Calculated properties

r²SCAN run on B1 NSc, (001) plane strained biaxially by -3% finished: lowest optical phonon at the zone centre (negative if imaginary) = 218.3 cm⁻¹
SevenNet-l3i5 (machine-learned potential) run on AlCo8Mo2Ti (space group P3m1) finished: lowest optical phonon at the zone centre (negative if imaginary) = 26.33 cm⁻¹
r²SCAN run on Li3PS4 (space group I-42m), under an applied pressure of 5 GPa finished: lowest optical phonon at the zone centre (negative if imaginary) = 94.17 cm⁻¹
GGA-PBEsol run on In2Ge2O7 (space group Fd-3m) finished: lowest optical phonon at the zone centre (negative if imaginary) = 57.27 cm⁻¹, mean electronic relative permittivity = 4.771, long-wavelength refractive index (mean over directions) = 2.184, birefringence (extraordinary less ordinary index) = 0.000
PET-OMat-S (machine-learned potential) run on CaGa2 (space group P63/mmc), (0001) plane strained biaxially by +1% finished: lowest optical phonon at the zone centre (negative if imaginary) = 101.5 cm⁻¹
GGA-PBEsol run on Al2InSb3 (space group Imm2) finished: lowest optical phonon at the zone centre (negative if imaginary) = 47.79 cm⁻¹
GGA-PBE run on GeP2Pb (space group I-42d) finished: lowest optical phonon at the zone centre (negative if imaginary) = 48.00 cm⁻¹
GGA-PBE run on ordered Zr0.5Hf0.5O2 (space group P2/c), fixed ZrTiO4 cell finished: lowest optical phonon at the zone centre (negative if imaginary) = -89.26 cm⁻¹